Simulation summary

(-111) HfF4, reaction Hf(acac)3* + F* + Sn(acac)2(g) → Hf(acac)4* + SnF(acac)(g) at a top Hf atom (originally bonded to 6 F), 1.78 nm² cell; ωB97M-V//r2SCAN+rVV10 (remark: not checked against measurements; a state may be metastable; crowded by its periodic images); reaction energy of ligand uptake: -0.03 eV